InAl3P4 in P-43m, Er_{Al} defect, ordered alloy
functional: r²SCAN
erbium Bader net charge at a total defect charge of 0: 1.76 e